Calculations on C16H30Al2N2O2 in #2 with r2SCAN+rVV10 yield a stiffness matrix element C24 of -0.9 GPa, a stiffness matrix element C25 of 1.7 GPa, a stiffness matrix element C26 of 1.0 GPa, a stiffness matrix element C34 of 1.6 GPa, a stiffness matrix element C35 of 3.9 GPa and a stiffness matrix element C36 of -0.1 GPa.